Calculated properties

LAK on r2SCAN geometries predicts that ZnSe (F-43m) at a substitutional As doping level of 3.4×10²⁰ cm⁻³ (Se-site dopant fraction x = 1.56%) (non-SOC calculation, ordered array of neutral impurities, host at its undoped r2SCAN lattice constants) (remark: not checked against measurements) has a theoretical undoped host band gap of 2.322 eV. HSE06 on r2SCAN geometries predicts that Zn2SnO4 (P4122) with Ce on 12.5% of the Zn sites (3.1×10²¹ cm⁻³) (periodic array of neutral dopants, site beside 4 O, at the undoped r2SCAN lattice, no spin-orbit coupling) (remark: not checked against measurements) has a theoretical undoped host band gap of 3.228 eV. LAK on r2SCAN geometries predicts that Ga:CdSe in the wurtzite (P6₃mc) phase at [Ga] = 1.1×10²¹ cm⁻³ (6.25% of the Cd sites) (periodic impurity array (q = 0), undoped r2SCAN+rVV10 latt. params., w/o SOC) (remark: not checked against measurements) has a theoretical undoped host band gap of 1.471 eV. r²SCAN predicts that zinc-blende SiC (3C, F-43m) with 3.12% Mg substitution on the C sublattice (1.5×10²¹ dopants/cm³) (without spin-orbit coupling, r2SCAN cell size and shape kept as before doping, periodically spaced neutral dopants, local point group 3m) (remark: not checked against measurements) has a theoretical undoped host band gap of 1.720 eV. HSE06 on r2SCAN+rVV10 geometries gives heavily Br-doped γ-InSe (R3m), [Br] = 5.3×10²⁰ cm⁻³ (3.12% of Se sites) (bulk layered compound, periodically repeated neutral dopant, 3-fold In-coordinated site in the top half of its layer along z, undoped r2SCAN+rVV10 lattice parameters, site symmetry 3m, scalar-relativistic) (remark: not checked against measurements) a theoretical undoped host band gap of 1.118 eV.